Computed values

ThCdNAs (R-3m), neutral Cd-on-Th antisite, 32-atom cell, from the pure elements / SevenNet-l3i5 (machine-learned potential) / defect formation energy 5.72 eV
Ti5Rh3 (P6_3/mcm), V_Ti^{0} defect (8-fold site), 32-atom cell, Ti-rich growth conditions / r2SCAN / defect formation energy 1.08 eV
Nb2Co3Ag (Ama2), Ag_Co^{0} defect (site 1 of 3), 36-atom host supercell, chemical potentials taken from the elemental phases / PET-OMat-S (machine-learned potential) / defect formation energy 1.16 eV
Ti3V2C5 (C2/m), v_V^{0} defect, 30-atom host supercell, chemical potentials taken from the elemental phases / PET-OMAD-S (machine-learned potential) / defect formation energy 6.79 eV
Hf6PtIn2 (P-62m), In_i^{0} defect, 27-atom host supercell, chemical potentials taken from the elemental phases / SevenNet-0 (machine-learned potential) / defect formation energy 3.26 eV
HfTi2C3 (I4/mmm), neutral Hf vacancy, 30-atom cell, from the pure elements / PET-OMAD-S (machine-learned potential) / defect formation energy 9.33 eV
Mo6SnSe8 Chevrel phase, V_Mo^{0} defect, 30-atom host supercell, chemical potentials taken from the elemental phases / PBEsol / defect formation energy 2.33 eV
FeCo2Al4 (I4/mmm), neutral Co-on-Al antisite, 28-atom cell, from the pure elements / TM (remark: doubtful: it includes the strain energy of another functional's geometry) / defect formation energy 1.48 eV
beta-KP2SbSe6 (P2_1), Se_Sb^{0} defect, 40-atom host supercell, chemical potentials taken from the elemental phases / PBEsol+D3(BJ) (remark: doubtful: it includes the strain energy of another functional's geometry) / defect formation energy 1.80 eV
PuPb2 (I4_1/amd), C_i^{0} defect, 24-atom cell, Pb-rich growth conditions / PET-OMat-S (machine-learned potential) / defect formation energy 1.11 eV
V5Pd7 (C2/m), neutral B interstitial, 36-atom cell, V-rich / PBEsol / defect formation energy 0.28 eV
Li2PdTeO6 (R3), V_Pd^{0} defect, 40-atom host supercell, chemical potentials taken from the elemental phases / LDA (remark: doubtful: it includes the strain energy of another functional's geometry) / defect formation energy 7.06 eV
FrNaH2 (P4/nmm), neutral H interstitial, 32-atom cell, from the pure elements / r2SCAN (remark: doubtful: the cell's symmetry or starting geometry may have kept it from a lower structure) / defect formation energy 2.20 eV
Ga2Al2AsSb3 (Pmm2), neutral As-on-Ga antisite (next to 2 As and 2 Sb), 32-atom cell, from the pure elements / PET-OMat-S (machine-learned potential) / defect formation energy 1.20 eV
TiNbSi2As2 (P4mm), V_As^{0} defect (next to 4 As, 4 Nb and 1 Ti), 24-atom host supercell, chemical potentials taken from the elemental phases / rev-vdW-DF2 (remark: doubtful: it includes the strain energy of another functional's geometry) / defect formation energy 3.04 eV
Ca2BiAs (P4/mmm), neutral Bi vacancy, 32-atom cell, from the pure elements / PBEsol / defect formation energy 1.26 eV
PtPdGe4 (R-3m), Pd_Pt^{0} defect, 24-atom host supercell, chemical potentials taken from the elemental phases / MACE-MPA-0 (machine-learned potential) / defect formation energy 0.35 eV
Ca9In4N (P-1), N_i^{0} defect, 28-atom host supercell, chemical potentials taken from the elemental phases / N12 (remark: doubtful: it includes the strain energy of another functional's geometry) / defect formation energy -1.07 eV
AlB3P4 (R3m), V_B^{0} defect (site 2 of 3), 32-atom host supercell, chemical potentials taken from the elemental phases / PET-OMAD-S+D3(BJ) (machine-learned potential) / defect formation energy 3.45 eV
MoNiAu2 (P4mm), neutral Ni-on-Au antisite (next to 8 Au and 4 Ni), 32-atom cell, from the pure elements / PBEsol / defect formation energy 0.24 eV
Mg3Y3Au2Cu (P31m), Cu_Mg^{0} defect, 27-atom host supercell, chemical potentials taken from the elemental phases / r2SCAN / defect formation energy 0.44 eV
Cd2HgZn2S5 (Cm), neutral Zn vacancy (site 1 of 2), 30-atom cell, from the pure elements / PBEsol / defect formation energy 3.94 eV
Sn12GeSiO16 (P3m1), neutral Sn interstitial, 30-atom cell, from the pure elements / SevenNet-l3i5 (machine-learned potential) / defect formation energy 0.94 eV
Sc6PtBi2 (P31m), neutral Sc interstitial, 27-atom cell, from the pure elements / HSE06 (remark: doubtful: it includes the strain energy of another functional's geometry) / defect formation energy 2.68 eV
Ta2FeIr2NiZn2 (P-4m2), V_Ni^{0} defect, 32-atom host supercell, chemical potentials taken from the elemental phases / PBEsol / defect formation energy 1.74 eV
Zr3RhCu2Al3 (P31m), V_Zr^{0} defect, 27-atom host supercell, chemical potentials taken from the elemental phases / AM05 (remark: doubtful: it includes the strain energy of another functional's geometry) / defect formation energy 3.97 eV
Hf2TiSSe5 (P3m1), V_S^{0} defect, 36-atom host supercell, chemical potentials taken from the elemental phases / r2SCAN+D3(BJ) / defect formation energy 4.72 eV
HgZnS2 (R3m), Zn_Hg^{0} defect, 28-atom host supercell, chemical potentials taken from the elemental phases / SevenNet-0 (machine-learned potential) / defect formation energy -1.45 eV
TiCrAl6 (P4/mmm), Al_Ti^{0} defect, 32-atom host supercell, chemical potentials taken from the elemental phases / PBEsol / defect formation energy 2.58 eV
Zn4S2SeTe (I-4), S_Se^{0} defect, 32-atom host supercell, chemical potentials taken from the elemental phases / PET-OMat-S+D3(BJ) (machine-learned potential) / defect formation energy -0.32 eV
Ta3NbCo12 (P-6m2), neutral Ta-on-Co antisite (next to 8 Co, 1 Nb and 3 Ta), 48-atom cell, from the pure elements / SevenNet-l3i5 (machine-learned potential) / defect formation energy 0.98 eV
Hf3Ta2Ge3 (P6_3/mcm), Ne_i^{0} defect, 32-atom host supercell, chemical potentials taken from the elemental phases / r2SCAN+D3(BJ)-ATM / defect formation energy 4.21 eV